When gaseous MoH2⁻ (sextet, anion of: molybdenum dihydride) is calculated with ωB97X-D3(BJ), the molybdenum–hydrogen distance (centre to ligand) is 1.902 Å and the H–Mo–H angle is 180 deg.
When a pair of neutral Nb and Xe atoms in vacuum (lowest state found, referenced to the free atoms) is calculated with scalar-relativistic r2SCAN (remark: not checked against measurements), the E_int at R = 0.8 Å is 642.2 eV, the E_int at R = 0.9 Å is 412.8 eV, the E_int at R = 1 Å is 275.7 eV, the E_int at R = 1.1 Å is 187.6 eV, the E_int at R = 1.2 Å is 129.3 eV and the E_int at R = 1.3 Å is 90.05 eV.
When polar orthorhombic (Pca21) Hf0.5Zr0.5O2 with Ti on 6.25% of the cation sites ((001) film at 0% biaxial strain, one quasi-random Hf15Zr15Ti2O64 cell, uniform polarization reversal with oxygen crossing the cation planes, through Pbcm) is calculated with r2SCAN (remark: not checked against measurements), the energy barrier to polarisation reversal, ΔEb is 152.4 meV per formula unit, the total energy change on polarization reversal with the dopant configuration frozen is 0.6 meV per formula unit and the spontaneous polarization Ps (half the switched charge along c) is 70.7 μC/cm2.
When the reaction OsOF2(g) + e⁻ → OsF2⁺(g) + O⁻(g) + e⁻ is calculated with B2GP-PLYP-D3(BJ)//ωB97X-D3(BJ) (remark: not checked against measurements), the thermodynamic threshold energy at 0 K is 14.39 eV.
When N substituting for C at the (0001) triple Shockley-type stacking fault, (5,3) in Zhdanov notation, in SiC (carborundum) [No. 186] (4H, Zhdanov sequence towards the Si face, q = +1) is calculated with r2SCAN (VASP), the Bader charge on N at the site closest to the fault plane is -2.3 e, the closest nitrogen–silicon contact at the position nearest the plane of the fault is 1.908 Å, the N off-site displacement (site nearest the fault plane) is 0.00 Å, the net atomic charge of N from Bader analysis, far from the fault is -2.3 e, the smallest nitrogen–silicon separation well away from the fault is 1.908 Å and the off-center displacement of N far from the fault is 0.00 Å.
We ran HSE06 (partly with r2SCAN force constants) + T-matrix and Boltzmann transport on Sn on the As site (SnAs) in GaAs (gallium monoarsenide) (-1 charge state, 1 × 10²⁰ defects per cm³, excluding phonon scattering by free carriers) (remark: the same calculation in r2SCAN missed its lab check on dopants that give free carriers; the defect's scattering is probably a little low) and found that its lattice thermal conductivity at 300 K with a boundary scattering length of 20 nm is 6.25 W/m-K, its lattice thermal conductivity at 300 K with a boundary scattering length of 100 nm is 12.9 W/m-K and its lattice thermal conductivity at 300 K with a boundary scattering length of 1000 nm is 23.6 W/m-K.
When a H substitutional (HC) in diamond (carbon) (defect charge -1, 2S = 2, H in a relaxed off-centre position, n_def = 1×10²⁰ cm⁻³, BTE-RTA at 300 K, phonon-carrier scattering not included) is calculated with HSE06 (partly with r2SCAN force constants) + T-matrix and Boltzmann transport (remark: the same calculation in r2SCAN missed its lab check on dopants that give free carriers; leaves out scattering by the defect's spin or reorientation; from a small supercell, whose images affect the defect strongly), the vibrational frequency below which modes carry 50% of the phonon heat flux is 6.2 THz and the phonon MFP Λ at κ_cum/κL = 50% is 1400 nm.
When the reaction As2(g) → As2* (adsorption of a growth species) on clean Si(001)-2x1 (2.36 nm² simulation cell) is calculated with rev-vdW-DF2//r2SCAN+rVV10 (remark: not checked against measurements), the adsorption energy E_ads (negative if bound) is -3.68 eV.
When Mo(CO)6 adsorbed on a full inhibitor layer of (dimethylamino)trimethylsilane (bound by SiMe3(NMe2) → SiC5H14N* + ½ H2; 2.0 per nm²) on bare (110) face of tungsten (1.48 nm² periodic slab model) is calculated with transition-state theory on r2SCAN+rVV10 (remark: not checked against measurements; it binds more strongly between the inhibitors; with estimated vibrations), the Arrhenius parameter Ea of molecular desorption at 250 °C is 0.36 eV, the base-10 logarithm of the Arrhenius A factor for non-dissociative desorption in s⁻¹ at 250 °C is 16.4, the decadic logarithm of the molecular desorption rate constant in s⁻¹ at 150 °C is 12.1 and the decadic logarithm of the molecular desorption rate constant in s⁻¹ at 250 °C is 13.0.
When surface decomposition of SiH4* to SiH3* + H* on the Si termination of tetragonal-phase MoSi2(112) is calculated with r2SCAN+rVV10//rev-vdW-DF2 (remark: not checked against measurements), the surface reaction energy ΔE, each adsorbate in its own cell is -1.25 eV.
When an adlayer of CH3 on Si-terminated Mo5Si3(110) (1.01 nm² cell) is calculated with RPBE//rev-vdW-DF2 (remark: not checked against measurements; the surface itself rearranges; a forced packing, past saturation), the average binding energy per adsorbate at 14.9 per nm², with negative meaning bound is -0.23 eV.
When the gas-phase dissociative electron attachment e⁻ + PMe2(NCO) → PMe2⁻ + NCO is calculated with PBE0-D3(BJ)//ωB97X-D3(BJ) (remark: not checked against measurements), the thermodynamic threshold energy at 0 K is 3.36 eV.
We ran ωB97M-V//ωB97X-D3(BJ) on dissociative ionization of gaseous BH2(CF3) to BH2⁺ + CF3 + 2e⁻ by electron impact (remark: not checked against measurements) and found that its thermodynamic threshold energy at 0 K is 12.66 eV.
We ran LDA on indium-doped AlN, hexagonal BN-like polymorph with planarity enforced, 50% cation-site doping (zero stress, one Al24In24N48 special quasirandom structure (SQS)) (remark: not checked against measurements) and found that its energy relative to the wurtzite-type (B4) structure is 322.7 meV per formula unit.
When an N atom (bonded to 2 C and Mo; 1.8 Å above the adsorbate-free surface's top heavy atom) of intact adsorbed Mo(NMe2)4 on amorphous Si3N4 slab terminated by NH2 (4.3 nm⁻²) and NH (4.3 nm⁻²) (coverage 0.86 × 10¹⁴ cm⁻²) is calculated with PBEsol ΔSCF on r2SCAN+rVV10 geometries (remark: its lab check passed, but had no case like this; one small patch, and a learned potential made the glass; the surface is metastable, as it has a lower form; partly dissociated, with a bond stretched by over 18%; a bond of the surface opens), the BE(N 1s) relative to E_vac of the surface prior to adsorption (single-line experimental calibration) is 402.76 eV and the N 1s binding energy shift relative to the substrate peak is 1.59 eV.
We ran ωB97M-V//ωB97X-D3(BJ) on dissociative ionization of gaseous WF2(NH2) into WF(NH2) + F⁺ + 2 e⁻ by electron impact (remark: not checked against measurements; a ground state's spin is unsure) and found that its thermodynamic threshold energy at 0 K is 23.12 eV.
When the second transition state in the aqueous cleavage of the Si-H bond of Si(OSiH3)3-H (a cluster model of silicon's native oxide) by OH⁻ with N(CH3)4⁺ (3 further explicit waters, etchant at 1 mol/L, its parts already together, associative path; at this point: Si-H breaks) is calculated with ωB97M-V/SMD//B3LYP-D4, the Si-H Wiberg bond order (bond to the leaving group) is 0.20, the partial charge on the central Si from IAO population analysis is 1.83 e and the IAO partial charge of the leaving hydrogen atom is -0.42 e.
We ran transition-state theory on r2SCAN+rVV10 on the reaction MoOCl4 → MoOCl3* + Cl* on Ru(0001) with a (2×2) overlayer of 0.25 ML O in hcp hollow sites (at a gas pressure of 10 Pa, in a 1.01 nm² simulation cell) (remark: this method missed its lab check on sticking probabilities; an upper limit; no saddle was found) and found that its log₁₀ of the net reaction rate per surface site (s⁻¹) at 150 °C, side reactions ignored is 4.2, its log₁₀ of the net reaction rate per surface site (s⁻¹) at 250 °C, side reactions ignored is 4.2, its log₁₀ of the net reaction rate per surface site (s⁻¹) at 350 °C, side reactions ignored is 4.1 and its log₁₀ of the net reaction rate per surface site (s⁻¹) at 450 °C, side reactions ignored is 4.1.
We ran PBE0-D3(BJ)//ωB97X-D3(BJ) on the gas-phase reaction MoF6 + Si(OH)(NH2)3 → Mo(OSi(NH2)3)F5 + HF (second reactant: a molecular model of a silanol on nitride; surface modeled: silicon nitride) (remark: not checked against measurements) and found that its Δ‡H at 298 K (singlet PES, referenced to separated reactants) is 34.5 kJ mol⁻¹.
We ran dielectric-dependent range-separated hybrid r2SCAN on an adatom of Ti on free-standing monolayer phosphorene (remark: the same atoms are lower as another defect; such values missed their lab check) and found that its (+/0) donor level above the valence band is 0.95 eV, its donor ionization energy (+/0) is 1.21 eV and its defect level ε(+1/0) with respect to the vacuum level is -4.81 eV.
When a pair of neutral C and Zr atoms in vacuum (lowest electronic state identified) is calculated with scalar-relativistic r2SCAN, the relative energy E_rel of the second-lowest vs. the lowest electronic configuration found at 0.15 Å is 0.14 eV, the relative energy E_rel of the second-lowest vs. the lowest electronic configuration found at 0.2 Å is 0.13 eV, the relative energy E_rel of the second-lowest vs. the lowest electronic configuration found at 0.25 Å is 0.78 eV, the relative energy E_rel of the second-lowest vs. the lowest electronic configuration found at 0.35 Å is 0.07 eV, the relative energy E_rel of the second-lowest vs. the lowest electronic configuration found at 0.4 Å is 0.44 eV and the relative energy E_rel of the second-lowest vs. the lowest electronic configuration found at 0.45 Å is 0.41 eV.
When an O atom (bonded to 1 In, 1 Ga and 1 Zn; 3.92 Å from the defect) at an O vacancy holding one H (charge +1; as H on metal; the missing O was bonded to 3 In and 1 Zn; nearest metals Zn at 2.0 Å, In at 2.2 Å, In at 2.5 Å, In at 2.5 Å and In at 3.6 Å) in a-InGaZnO (In:Ga:Zn = 3:1:2) is calculated with LAK on r2SCAN geometries (remark: such values missed their lab check; a learned potential made the glass), the electric quadrupole coupling constant C_Q of the O-17 nucleus is 5.07 MHz.
When the gas-phase dissociative ionization e⁻ + WF3Cl3 → WF2Cl3 + F⁺ + 2 e⁻ is calculated with r2SCAN-D4//ωB97X-D3(BJ) (remark: not checked against measurements), the thermodynamic threshold energy at 0 K is 21.99 eV.
When a B substitutional (BGe) in Ge (germanium) (at the measured lattice, charge -1, Td symmetry, local vibrational mode: the only one, 3-fold degenerate) is calculated with HSE06, the harmonic frequency calculated in the 64-atom host supercell with one k-point is 561 cm⁻¹.
When an O atom (bonded to 2 In and 2 Ga; 2.59 Å from the defect) at an O vacancy holding one H (charge +1; as H on metal; the missing O was bonded to 3 In and 1 Ga; nearest metals In at 2.2 Å, In at 2.3 Å, Zn at 2.8 Å, In at 2.8 Å and Ga at 3.3 Å) in a-InGaZnO (In:Ga:Zn = 4:1:1) is calculated with HSE06 on r2SCAN geometries (remark: such values missed their lab check; a learned potential made the glass), the electric quadrupole coupling constant C_Q of the O-17 nucleus is -2.59 MHz.
When ZnO (zinc monoxide) [No. 186] (WZ, (11-22)[-1-123] shear loading, other σij = 0) is calculated with r2SCAN, the minimum phonon frequency over q-points commensurate with a small supercell at a shear strain of 21% (excluding acoustic modes at Γ, imaginary given as negative) is 1.60 THz.
We ran r2SCAN+rVV10 on one CO2 molecule in SiBCN (amorphous, 8 at% H, model formula Si28B24N54C8H10) (lowest-energy site in one cell, centered 2.62 Å from the nearest atom of the pristine glass, shortest contact O–H 2.07 Å) (remark: not checked against measurements; the glass is a bond-switching model; for the intact gas, which may also react with the glass) and found that its solution energy E_sol (gas-phase reference, negative = bound) is -0.34 eV and its ZPE term in the dissolution energy is 0.03 eV.
When MoO2Br2 adsorbed on a full inhibitor layer of bis(dimethylamino)dimethylsilane (bound by SiMe2(NMe2)2 → SiC4H12N* + C2H6N*; 1.1 per nm²) on pristine TiN(100) (1.78 nm² periodic slab model) is calculated with transition-state theory on optB88-vdW//r2SCAN+rVV10 (remark: not checked against measurements; with estimated vibrations), the Arrhenius parameter Ea of molecular desorption at 400 °C is 3.58 eV, the decadic logarithm of the molecular desorption rate constant in s⁻¹ at 250 °C is -15.4, the decadic logarithm of the molecular desorption rate constant in s⁻¹ at 400 °C is -7.7 and the decadic logarithm of the molecular desorption rate constant in s⁻¹ at 550 °C is -2.9.
We ran r2SCAN on vacancy-compensated Sr-doped Hf0.25Zr0.75O2 (monoclinic, P21/c) with 3.12% Sr on cation sites and 1.56% vacancies on O sites (zero stress, one Zr24Hf7SrO63 special quasirandom structure (SQS)) (remark: not checked against measurements) and found that its minimum pseudocubic lattice parameter is 5.154 Å, its intermediate axis length of the pseudocubic unit cell is 5.230 Å and its max(apc, bpc, cpc) is 5.331 Å.
We ran DD-r2SCAN on As on the Hf site (AsHf) in baddeleyite-type hafnium(IV) oxide (total magnetic moment 1 μB for q = -2 and 0 μB for q = -3) (remark: one charge is never the lowest (negative U); the same atoms are lower as another defect; such values missed their lab check) and found that its optical ionization energy (vertical) for electron detrapping from charge -3 is 2.21 eV.
We ran ωB97X-D3(BJ) on the gas-phase protonolysis TS for Al(C2H5)3 + HI → Al(C2H5)2I + C2H6 (singlet PES) and found that its imaginary frequency magnitude is 386 cm⁻¹ and its total Hirshfeld charge of the reactant 1 fragment is -0.09 e.
When atomic H adsorbed on α-cristobalite SiO2(101) with 4.9 Si-H per nm² (coverage 0.61 per nm², reacted: H2 (with H from the surface, unbound)) is calculated with ωB97M-V//r2SCAN+rVV10 (remark: not checked against measurements; other products may be lower), the reactive adsorption energy from the gas (negative if exothermic) is -0.24 eV.